Calculated properties

compound & symmetry & system & method & remark & result \\
\hline
Ta & Im-3m & He migration by the interstitial mechanism, path: the lowest for long-range travel & RPBE & the same calculation in PBEsol missed its lab check & volume of migration, defined as +∂Em/∂p 0.3 Å3; biaxial strain sensitivity of the activation energy for migration, (110) plane, tension positive, signed minimum over orientations -14 meV/%; dE_m/dε for in-plane biaxial strain, (110) plane (ε > 0 in tension, max. over orientations) 10 meV/%; strain coefficient of the migration energy under uniaxial tension along [100] -1 meV/% \\
monoclinic zirconium oxide & - & interstitial Co diffusion, path: the lowest for long-range travel along one line, charge +2 & r2SCAN meta-GGA & a change of spin could lower the barrier; a rival form or path lies close; not checked against measurements & volume of migration, defined as +∂Em/∂p 5.6 Å3 \\
rhombohedral lanthanum aluminum oxide & - & interstitial K diffusion, path: the lowest for long-range travel, charge +1 & HSE06 hybrid DFT & rough, as the host's stress is far from linear; a rival form or path lies close; not checked against measurements & volume of migration, defined as +∂Em/∂p 5.0 Å3; dE_m/dε for in-plane biaxial strain, (001) plane (ε > 0 in tension) -103 meV/%; (∂Em/∂ε)_min over orientations, uniaxial stress along [100], tension positive -233 meV/%; upper limit over orientations of the slope of hopping barrier versus tensile strain, uniaxial loading along [100] 90 meV/% \\
zirconium(IV) silicate (ZrSiO4) & I41/amd, tetragonal & interstitial Pd diffusion, path: the lowest for long-range travel along one line, charge 0 & DFT (PBEsol) & a rival form or path lies close; not checked against measurements & volume of migration, defined as +∂Em/∂p -0.3 Å3; dE_m/dε for in-plane biaxial strain, (001) plane (ε > 0 in tension) -3 meV/%; strain coefficient of the migration energy under uniaxial tension along [100] -1 meV/% \\
C-type yttrium(III) oxide & - & vacancy-mediated Fe diffusion on the Y sublattice, path: the lowest for long-range travel, charge -3 & DFT (PBEsol) & a rival form or path lies close; not checked against measurements & volume of migration, defined as +∂Em/∂p -3.5 Å3 \\
HfSiO4 & I41/amd & C migration by the vacancy mechanism, path: the lowest for long-range travel along one line, on O's site, paired with a vacancy of O, charge -2 & r2SCAN meta-GGA & a rival form or path lies close; not checked against measurements & volume of migration, defined as +∂Em/∂p 7.2 Å3; dE_m/dε for in-plane biaxial strain, (001) plane (ε > 0 in tension) -49 meV/%; (∂Em/∂ε)_min over orientations, uniaxial stress along [100], tension positive -45 meV/%; upper limit over orientations of the slope of hopping barrier versus tensile strain, uniaxial loading along [100] -2 meV/% \\
cubic scandium(III) oxide & - & interstitial N diffusion, path: the lowest for long-range travel, charge +3 & HSE06 hybrid DFT & a rival form or path lies close; not checked against measurements & volume of migration, defined as +∂Em/∂p -2.7 Å3; biaxial strain sensitivity of the activation energy for migration, (001) plane, tension positive, signed minimum over orientations 22 meV/%; dE_m/dε for in-plane biaxial strain, (001) plane (ε > 0 in tension, max. over orientations) 46 meV/%; (∂Em/∂ε)_min over orientations, uniaxial stress along [110], tension positive -40 meV/%; upper limit over orientations of the slope of hopping barrier versus tensile strain, uniaxial loading along [110] 67 meV/% \\
sinoite (disilicon dinitride oxide) & - & interstitial Ni diffusion, path: the lowest for long-range travel along one line, charge +1 & DFT (PBEsol) & a rival form or path lies close; not checked against measurements & volume of migration, defined as +∂Em/∂p 4.8 Å3 \\
rutile germanium oxide & - & interstitial Pd diffusion, path: the lowest for long-range travel along one line, charge 0 & DFT (PBEsol) & a rival form or path lies close; not checked against measurements & volume of migration, defined as +∂Em/∂p 1.3 Å3; dE_m/dε for in-plane biaxial strain, (001) plane (ε > 0 in tension) -86 meV/%; (∂Em/∂ε)_min over orientations, uniaxial stress along [100], tension positive -36 meV/%; upper limit over orientations of the slope of hopping barrier versus tensile strain, uniaxial loading along [100] -6 meV/% \\
alpha-beryllium monoxide & - & vacancy-mediated Cl diffusion on the O sublattice, path: the lowest for long-range travel within one plane, charge +3 & DFT (PBEsol) & the pair may not be bound; a rival form or path lies close; not checked against measurements & volume of migration, defined as +∂Em/∂p 2.3 Å3; dE_m/dε for in-plane biaxial strain, (001) plane (ε > 0 in tension) -67 meV/%; (∂Em/∂ε)_min over orientations, uniaxial stress along [100], tension positive -47 meV/%; upper limit over orientations of the slope of hopping barrier versus tensile strain, uniaxial loading along [100] 20 meV/% \\
rock salt tantalum(IV) carbide & Fm-3m, cubic & vacancy-mediated In diffusion on the Ta sublattice, path: the lowest for long-range travel & DFT (PBEsol) & a rival form or path lies close; not checked against measurements & volume of migration, defined as +∂Em/∂p 7.1 Å3; biaxial strain sensitivity of the activation energy for migration, (001) plane, tension positive, signed minimum over orientations -415 meV/%; dE_m/dε for in-plane biaxial strain, (001) plane (ε > 0 in tension, max. over orientations) -170 meV/%; (∂Em/∂ε)_min over orientations, uniaxial stress along [100], tension positive -179 meV/%; upper limit over orientations of the slope of hopping barrier versus tensile strain, uniaxial loading along [100] 32 meV/% \\
C & Fd-3m & Ru migration by the interstitial mechanism, path: the lowest for long-range travel, charge 0 & DFT (PBEsol) & a change of spin could lower the barrier; a rival form or path lies close; the same calculation in r2SCAN missed its lab check & volume of migration, defined as +∂Em/∂p 0.8 Å3; biaxial strain sensitivity of the activation energy for migration, (001) plane, tension positive, signed minimum over orientations -342 meV/%; dE_m/dε for in-plane biaxial strain, (001) plane (ε > 0 in tension, max. over orientations) 174 meV/%; (∂Em/∂ε)_min over orientations, uniaxial stress along [110], tension positive -201 meV/%; upper limit over orientations of the slope of hopping barrier versus tensile strain, uniaxial loading along [110] 164 meV/% \\
theta-tantalum(III) nitride & - & vacancy-mediated C diffusion on the N sublattice, path: the lowest for long-range travel within one plane & r2SCAN meta-GGA & a rival form or path lies close; not checked against measurements & volume of migration, defined as +∂Em/∂p 2.4 Å3; dE_m/dε for in-plane biaxial strain, (001) plane (ε > 0 in tension) -226 meV/%; (∂Em/∂ε)_min over orientations, uniaxial stress along [100], tension positive -145 meV/%; upper limit over orientations of the slope of hopping barrier versus tensile strain, uniaxial loading along [100] -12 meV/% \\
fcc nickel & - & interstitial He diffusion, path: the lowest for long-range travel & RPBE & this method missed its lab check & volume of migration, defined as +∂Em/∂p -0.2 Å3; biaxial strain sensitivity of the activation energy for migration, (111) plane, tension positive, signed minimum over orientations -8 meV/%; dE_m/dε for in-plane biaxial strain, (111) plane (ε > 0 in tension, max. over orientations) 15 meV/%; (∂Em/∂ε)_min over orientations, uniaxial stress along [100], tension positive 0 meV/%; upper limit over orientations of the slope of hopping barrier versus tensile strain, uniaxial loading along [100] 3 meV/% \\
MgO & Fm-3m & Ni migration by the interstitial mechanism, path: the lowest for long-range travel, charge +2 & DFT (PBEsol) & a rival form or path lies close; not checked against measurements & volume of migration, defined as +∂Em/∂p 0.4 Å3 \\
alpha-titanium & P63/mmc, hexagonal & vacancy-mediated Pt diffusion on the Ti sublattice, path: the lowest for long-range travel within one plane & RPBE & a rival form or path lies close; the same calculation in PBEsol missed its lab check & volume of migration, defined as +∂Em/∂p 2.0 Å3; dE_m/dε for in-plane biaxial strain, (001) plane (ε > 0 in tension) -28 meV/%; (∂Em/∂ε)_min over orientations, uniaxial stress along [100], tension positive -34 meV/%; upper limit over orientations of the slope of hopping barrier versus tensile strain, uniaxial loading along [100] 43 meV/% \\
α-cobalt metal & - & vacancy-mediated Au diffusion on the Co sublattice, path: the lowest for long-range travel & DFT (PBEsol) & a rival form or path lies close; the same calculation in RPBE missed its lab check & volume of migration, defined as +∂Em/∂p 1.7 Å3; dE_m/dε for in-plane biaxial strain, (001) plane (ε > 0 in tension) -22 meV/%; (∂Em/∂ε)_min over orientations, uniaxial stress along [100], tension positive -45 meV/%; upper limit over orientations of the slope of hopping barrier versus tensile strain, uniaxial loading along [100] 53 meV/% \\
c-boron monoarsenide & - & vacancy-mediated Zr diffusion on the B sublattice, path: the lowest for long-range travel, charge -2 & DFT (PBEsol) & a rival form or path lies close; not checked against measurements & volume of migration, defined as +∂Em/∂p -1.0 Å3; biaxial strain sensitivity of the activation energy for migration, (001) plane, tension positive, signed minimum over orientations -195 meV/%; dE_m/dε for in-plane biaxial strain, (001) plane (ε > 0 in tension, max. over orientations) 155 meV/%; (∂Em/∂ε)_min over orientations, uniaxial stress along [110], tension positive -179 meV/%; upper limit over orientations of the slope of hopping barrier versus tensile strain, uniaxial loading along [110] 135 meV/% \\
cubic gallium monophosphide & - & interstitial Au diffusion, path: the lowest for long-range travel, charge -1 & HSE06 hybrid DFT & a rival form or path lies close; not checked against measurements & volume of migration, defined as +∂Em/∂p -2.1 Å3; biaxial strain sensitivity of the activation energy for migration, (001) plane, tension positive, signed minimum over orientations -16 meV/%; dE_m/dε for in-plane biaxial strain, (001) plane (ε > 0 in tension, max. over orientations) 65 meV/%; (∂Em/∂ε)_min over orientations, uniaxial stress along [110], tension positive -43 meV/%; upper limit over orientations of the slope of hopping barrier versus tensile strain, uniaxial loading along [110] 79 meV/% \\
zinc-blende InP & F-43m & Ca migration by the vacancy mechanism, path: the lowest for long-range travel, on In's site, paired with a vacancy of In, charge -4 & r2SCAN meta-GGA & the pair may not be bound; a rival form or path lies close; this method missed its lab check & volume of migration, defined as +∂Em/∂p -4.5 Å3; biaxial strain sensitivity of the activation energy for migration, (001) plane, tension positive, signed minimum over orientations -41 meV/%; dE_m/dε for in-plane biaxial strain, (001) plane (ε > 0 in tension, max. over orientations) 103 meV/%; (∂Em/∂ε)_min over orientations, uniaxial stress along [110], tension positive -24 meV/%; upper limit over orientations of the slope of hopping barrier versus tensile strain, uniaxial loading along [110] 90 meV/% \\